Crystal & Space group & Case & Method & Density of states within about 0.2 eV of the Fermi level [states/eV per atom] \\
\hline
Sc$_2$TiAs$_3$ & I4/mmm, no. 139 & - & DFT (PBEsol) & 0.410 \\
Ta$_4$Pt$_5$ & I4/mmm, no. 139 & using the Ta$_4$Co$_5$ cell parameters & r2SCAN meta-GGA & 0.727 \\